{"compound": "Cu₃Co₄", "space_group": "No. 166", "method": "SevenNet-l3i5 (machine-learned potential)", "enthalpy of formation [eV per atom]": 0.0}
{"compound": "W₂Se", "space_group": "No. 12", "method": "OFR2", "remark": "doubtful: it includes the strain energy of another functional's geometry", "enthalpy of formation [eV per atom]": 0.1}
{"compound": "W₃Se₃S₂Te", "space_group": "No. 8", "method": "r2SCAN+D3(BJ)", "enthalpy of formation [eV per atom]": -0.6}
{"compound": "PdNbNO", "space_group": "No. 129", "method": "HSE06 hybrid DFT", "enthalpy of formation [eV per atom]": -0.4}